DFT results

PBEsol gives the CaF2-type nickel disilicide (111) surface (film thickness 6.2 Å) a surface energy per unit area of 1.26 J m⁻².
Measurements on TiO2 (rutile, P42/mnm) find a mean surface energy of 2.2 J/m² (calorimetry). SevenNet-l3i5 (machine-learned potential) gives the (110) surface of rutile TiO2 (P42/mnm) (9.7 Å film) a surface energy per unit area of 0.69 J m⁻².
SevenNet-0 (machine-learned potential) predicts that the (110) surface of Co2CdSi (P4/mmm) (3.9 Å film) has a surface energy per unit area of 1.51 J m⁻².
SevenNet-l3i5 (machine-learned potential) predicts that the (100) surface of Pt2Si (I4/mmm) (9.8 Å film) (remark: doubtful) has a surface energy per unit area of 1.13 J m⁻².